compound  symmetry  system  method  surface energy [J/m2]
Zr2In  C2/m  (001) face, 13.8 Å thick layer  DFT (PBEsol)  1.5